crystal, space group, case, theory, remark, result, experiment
ordered Hf0.5Zr0.5O2, "Pc, No. 7", "Ti substitutional on Hf, polar orthorhombic phase, Hf and Zr in alternate (001) planes, charge +2, spin 1, about C1 symmetry", r2SCAN on HSE06 geometries, "a lower, rearranged state exists", summed spin population Σρ(Hf) -0.01 electrons; summed spin population Σρ(O) 2.10 electrons; summed spin population Σρ(Ti) -0.05 electrons; summed spin population Σρ(Zr) -0.04 electrons, -
ferroelectric orthorhombic HfO2, -, "C substitutional on O, charge +3, spin 1/2, on the O site with 4 Hf at a mean 2.18 Å, about C1 symmetry, nucleus: Hf with 7 O at 2.03 to 2.28 Å, 4.77 Å from the atom with the most spin", HSE06 hybrid DFT, the electron may be partly the host's own; the isotropic part lacks core polarization, smallest-magnitude principal value of the ¹⁷⁷Hf hyperfine tensor 11.1 MHz; principal component of A(¹⁷⁷Hf) with the second-largest magnitude 11.4 MHz; ¹⁷⁷Hf principal hyperfine coupling constant (largest in magnitude) 13.2 MHz, -
single Zr atom on freestanding monolayer h-BN with a tetravacancy (one N and its three nearest neighbours missing), -, -, HSE06+rVV10 on r2SCAN+rVV10 geometries, the same calculation in r2SCAN+rVV10 missed its lab check, "maximum binding energy over all sites, relative to the free atom (positive = bound) 14.39 eV; energy relative to an adatom on the pristine sheet at its deepest site -13.28 eV", -
SiF4 on trimethylsilylated α-cristobalite SiO2(101) (2.4 OSiMe3 and 2.4 OH per nm²), -, "coverage 0.61 per nm², reacted: split into SiCH3F3 (with CH3 from the surface, unbound) and F (on Si), 1 Si-F bond opened", RPBE-D3//r2SCAN+rVV10, not checked against measurements; one of several forms of this termination; other products may be lower, adsorption energy of the reacted state relative to the gas-phase molecule (negative if exothermic) -0.86 eV, -
C_i at the bcc Mo Σ33 (-2 -13 5)/(-3 -3 2) asymmetric boundary (33.6°), -, "ML-potential energy ranking 32 of 76 (1 = lowest energy), solute loading 0.72 atoms per nm²", RPBE, not checked against measurements, segregation energy vs. lowest-energy bulk site in Mo (E_seg < 0: bound) -1.05 eV, -
LaMgRh, "Pnma, No. 62", "r2SCAN-relaxed structure, b < a < c", LAK + Boltzmann transport with a constant mean free path, the same calculation in r2SCAN missed its lab check; so anisotropic that a polycrystal's value can lie far from the mean, apparent carrier concentration from the magnitude of the mean Hall coefficient at 295 K 1.79 ×10²² cm⁻³; 295 K Hall mobility per nm of MFP 1.30 cm2/V·s, -
clean ruthenium (0001) surface, -, "reaction Hf(MeCp)2Me(OMe) → Hf(MeCp)2(OMe)* + Me* (Hf(MeCp)2Me(OMe) = methoxo(methyl)bis(methylcyclopentadienyl)hafnium) at a full inhibitor layer of acetic acid (bound by AcOH → C2H3O2* + ½ H2; 7.6 per nm²), less one molecule per cell,, supercell area 1.57 nm², p_gas = 10 Pa", transition-state theory on optB88-vdW//r2SCAN+rVV10, "not checked against measurements; a surface atom is drawn up, over an unknown barrier; from a constrained structure, not a true saddle; the final products' energy is unknown; the inhibitors move aside, over an unknown barrier; with estimated vibrations", "log10 of the site-normalized net reaction rate in s⁻¹ at 150 °C, with competing channels neglected -46.2; log10 of the site-normalized net reaction rate in s⁻¹ at 250 °C, with competing channels neglected -38.2; log10 of the site-normalized net reaction rate in s⁻¹ at 350 °C, with competing channels neglected -32.8", -
single N2 molecule in an interstitial position in amorphous 2:1 In-Zn oxide, -, "charge 0, as an N2 molecule, with N bonded to Zn at 2.14 Å, and N bonded to Zn at 2.24 Å", r2SCAN meta-GGA, a learned potential made the glass, distance between the two bonded nitrogen atoms 1.100 Å; wavenumber of the highest harmonic normal mode of the defect in a frozen host 2306 cm⁻¹; mean Bader charge on those nitrogen atoms -0.08 e, -
gaseous PtH2, -, name: platinum dihydride, ωB97M-V//ωB97X-D3(BJ), -, Pt 5d component of the MO hosting the attached electron after geometry relaxation of the anion 47 %; H 1s component of the MO hosting the attached electron after geometry relaxation of the anion 42 %; proportion of the added electron's orbital lying outside the occupied shells of the free atoms at the optimized anion geometry 10 %; root-mean-square (RMS) radius of the orbital occupied by the extra electron in the geometry-optimized anion 1.8 Å, -
product complex of the gas-phase reaction Al(CH3CH(CH3)O)(CH3)2 + Si(OH)(CH3)(OSiH3)2 → Al(OSi(CH3)(OSiH3)2)(CH3)2 + CH3CH(CH3)OH, -, singlet; second reactant: a molecular model of a silanol beside a methyl; surface modeled: a low-k organosilicate, ωB97M-V//ωB97X-D3(BJ), not checked against measurements, 298 K enthalpy referenced to the isolated reactants -149.0 kJ/mol, -
InGaZnO4, P2/m, "W on In's site next to a vacancy of Zn, with its cations ordered, in its lowest form at each charge", HSEsol, the supercell may bias an open shell's anisotropy; not checked against measurements, "dE_f/dε_∥ ((001) biaxial strain, tension positive, charge state +2, EF = E_VBM) 196 meV/%; strain derivative of the defect formation energy under uniaxial tension along [100], charge state +2, Fermi level at the VBM 1 meV/%", -
(1 0 0) Ir surface, "Fm-3m, No. 225", unreconstructed surface, RPBE on rescaled PBEsol geometries, not checked against measurements, vacuum work function 5.42 eV, "Ir (fcc, Fm-3m): work function = 5.67 eV ((100) face, field emission retarding potential)"
gaseous CuF2⁺, -, "triplet, cation of: copper difluoride", ωB97X-D3(BJ), a ground state's spin is unsure, shortest centre–ligand Cu–F bond distance 1.668 Å; longest Cu(center)–F(ligand) distance 1.769 Å; F–Cu–F interatomic angle 180 degrees, -
amorphous In2O3, -, "In atom (bonded to 5 O; 3.97 Å from the defect) at interstitial H (charge -1; as a hydroxyl; nearest metals In at 2.6 Å, In at 2.7 Å, In at 2.7 Å, In at 2.8 Å and In at 2.9 Å)", LAK on r2SCAN geometries, "such values missed their lab check, which had only other elements; a learned potential made the glass; it may ionize in a larger cell; metals trap two of the electrons, and in HSE06 such forms are almost never as stable as charge +1", ¹¹⁵In quadrupolar coupling constant C_Q -236 MHz, -
Σ9 (114)[1-10] symmetric tilt grain boundary in diamond-cubic Ge, -, -, r2SCAN meta-GGA, "from thin grains and few k-points, so it can be tenths of an eV off; a lower structure may exist; may depend on the cell's size; the boundary is a wide layer", highest filled level measured from the bulk valence band maximum -0.35 eV; lowest unoccupied level relative to the bulk conduction band minimum 0.19 eV, -
surface decomposition of SiI3N(CH3)2* to SiI2N(CH3)2* + I* on the Si termination of Mo3Si(110), -, -, rev-vdW-DF2, this method missed its lab check; an adsorbate has partly split; DFT didn't follow the whole path, "intrinsic activation energy of the surface step, from the adsorbed reactant 0.42 eV", -
adsorbed cyclo[CCCHCHCH] on the Al-terminated Al3Ti(110) surface, -, -, r2SCAN+rVV10//rev-vdW-DF2, the same calculation in rev-vdW-DF2 missed its lab check, formation energy relative to CH4(g) and H2(g) 6.63 eV, -
cleavage of the Zr–O bond by H3PO4 in water for the Zr(OH)3-OZr(OH)3 cluster model of ZrO2, -, "3 additional explicit waters, etchant concentration 1 mol/L, via initial coordination of the entering group to the metal", LC-ωPBE-D3(BJ)/SMD//B3LYP-D4, "this method missed its lab check; includes the metal's uptake of water; the metal may hold too few waters; forms with a further bridge, which can be much lower, were left out", "G(reactant complex) − G(separated reactants) at 25 °C -84.7 kJ/mol; G(TS1) − G(separated reactants) for Zr–O formation at 25 °C -77.2 kJ/mol; G_rel of the 1st intermediate (intact bond, new metal-bound group other than H2O, T = 25 °C, referenced to separated reactants) -121.7 kJ/mol; ΔG‡(TS2) with respect to the separated reactants for Zr–O bond formation at 25 °C -79.1 kJ/mol; free energy of intermediate 2, with the bond unbroken and a new non-aqua ligand on the metal centre, relative to the isolated reactants at 25 °C -115.1 kJ/mol; G(TS3, 2 H transfers) − ΣG(isolated reactants) at 25 °C -74.0 kJ/mol", -
GaN, "P63mc, No. 186", "wurtzite, uniaxial compression along [2-1-10], all other stress components relaxed", r2SCAN meta-GGA, past the first instability in r2SCAN, σ_true (compression positive) at compressive strain ε = 26.8% 161.2 GPa; σ_true (compression positive) at compressive strain ε = 27.4% 161.5 GPa, -
AlN, "P63mc, No. 186", "ordered substitutional alloy with B occupying 1/8 of the Al sites, hexagonal wurtzite, P3m1-symmetric Al7BN8 cell with no net charge, shear deformation in the (10-10)[-12-10] system, otherwise stress-free", RPBE, not checked against measurements; the pure host may fail in another way; the functionals may not fail in the same way; earlier instabilities weren't tested, Δτ_ideal/τ_ideal(pure host) -24.2 %, -
TiSi2, "Fddd, No. 70", "interstitial S atom, kick-out configuration with S on the Si site, in equilibrium with 1 bar S2, provided no compound precipitates", PBEsol on rescaled r2SCAN geometries, not checked against measurements, log10 of the equilibrium concentration of dissolved S in atoms per host atom at 100 °C -25.3; log10 of the equilibrium concentration of dissolved S in atoms per host atom at 400 °C -16.2; log10 of the equilibrium concentration of dissolved S in atoms per host atom at 800 °C -11.9, -
gaseous Rh(C5Me5)(C2H4), -, name: (ethylene)(pentamethylcyclopentadienyl)rhodium, B2GP-PLYP-D3(BJ)//ωB97X-D3(BJ), not checked against measurements, vertical ionization energy 6.28 eV; ionization energy (adiabatic) 5.98 eV; vertical electron affinity 0.34 eV; AEA 0.64 eV; anion vertical electron detachment energy (VEDE) 1.01 eV, -
P42/nmc tetragonal HfO2 containing 6.25% yttrium and 6.25% niobium on the metal sites, -, "cell and ions relaxed to zero stress, single Hf28Y2Nb2O64 SQS cell", HSE06 on r2SCAN+rVV10 geometries, not checked against measurements, calculated Eg (counting any defect levels) 4.86 eV, -
"N,N'-diisopropyl-N'',N''-dimethylguanidine adsorbed on hydroxylated α-Al2O3(0001), with 15.3 bridging OH per nm²", -, "non-dissociative adsorption, θ = 0.73 nm⁻²", rev-vdW-DF2//r2SCAN+rVV10, not checked against measurements, "E_slab+ads − E_slab − E_ads,free -0.87 eV", -
wurtzite-type AlN with magnesium substituted on 4.17% and vanadium on 2.08% of the cation sites, -, "fully relaxed, one Al45Mg2VN48 SQS, uniform switching through the layered hexagonal (P6_3/mmc) structure", HSE06 on r2SCAN+rVV10 geometries, not checked against measurements, ferroelectric switching barrier 194.3 meV per formula unit, -
HF on Si-terminated Mo5Si3(110), -, -, RPBE//rev-vdW-DF2, the same calculation in rev-vdW-DF2 missed its lab check, chemisorption or physisorption energy (negative if bound) -0.06 eV, -
"indium zinc oxide (amorphous, 1 In per 1 Zn)", -, "O vacancy (charge +1; the missing O was bonded to 3 In and 1 Zn; nearest metals In at 2.1 Å, In at 2.5 Å, Zn at 2.6 Å, In at 2.9 Å and Zn at 3.4 Å)", LAK on r2SCAN geometries, not checked against measurements; a learned potential made the glass; it may ionize in a larger cell; this form is never the stable one in HSE06, "overall ESR hyperfine broadening from In, Ga and H nuclei (standard deviation σ) 436.2 mT; overall ESR hyperfine broadening from In, Ga and H nuclei (standard deviation σ, single dominant nucleus excluded) 30.3 mT; spin-density participation ratio normalised to a cell of about 160 atoms 0.047", -
hydrolysis of the Si–Ge bond in the SiGe cluster model SiH3-GeH3 by H2O in aqueous solution, -, "model with 3 extra explicit waters, reacting directly in pure water without forming an adduct", ωB97M-V/SMD//B3LYP-D4, this method missed its lab check, "electronic energy ΔE of the prereaction complex referenced to the free reactants -17.0 kJ/mol; electronic energy of the first transition state relative to the separated reactants (Si-O forms, Si-Ge breaks and 2 H transfers) 75.7 kJ/mol; ΔEel(INT, bond cleaved, new group on the central atom) vs. separated reactants 55.0 kJ/mol; electronic energy of the second saddle point (2 H transferred) relative to the separated-reactant asymptote 72.6 kJ/mol; electronic energy of the product complex relative to the isolated reactants -72.4 kJ/mol", -
polar orthorhombic (Pca21) HfO2 with Er on 6.25% of the cation sites and compensating vacancies on 1.56% of the O sites, -, "(001) film, +2% biaxial strain, Hf30Er2O63 SQS cell, single domain, axis 1 = long axis, axis 3 ∥ P (fluorite reference)", DFT (PBEsol), not checked against measurements, "d33,f along the film normal -5.52 pm/V", -
fully OH-capped Si(111) (1:1 ratio of OH to top-layer Si), -, "etch step (*Si)3Si(OH) + HCl(g) → (*Si)3SiCl + H2O(g) (HCl replacing OH), simulation cell of 1.15 nm²", transition-state theory on HSE06-D3(BJ)//r2SCAN+rVV10, r2SCAN+rVV10 missed its lab check on barriers; a higher saddle may lie on the way; a lower path may exist; the saddle covers only a later part of the step, "log10 of the elementary-step rate per free surface site in s⁻¹ from the gas at p = 1 Torr and T = 25 °C -1.6; log10 of the elementary-step rate per free surface site in s⁻¹ from the gas at p = 1 Torr and T = 250 °C -0.1; log10 of the elementary-step rate per free surface site in s⁻¹ from the gas at p = 1 Torr and T = 600 °C 0.7; log₁₀ k at 25 °C (barrier crossing from the start of the path, k in s⁻¹) 1.0; log₁₀ k at 250 °C (barrier crossing from the start of the path, k in s⁻¹) 6.1; log₁₀ k at 600 °C (barrier crossing from the start of the path, k in s⁻¹) 8.8", -
adsorbed SiH4 + adsorbed Cl → adsorbed SiH3 + adsorbed HCl on Si-terminated TaSi2(10-12), -, -, r2SCAN+rVV10//rev-vdW-DF2, not checked against measurements, "surface reaction energy ΔE, each adsorbate in its own cell 1.15 eV", -
abstraction reaction WF6 + H → WF5 + HF in the gas phase, -, -, ωB97X-D3(BJ), -, activation entropy ΔS‡ at 298 K and 1 bar for the doublet pathway from isolated reactants -70.1 J/(mol K); zero-point vibrational energy contribution to the enthalpy of activation from separated reactants along the doublet path 3.8 kJ/mol, -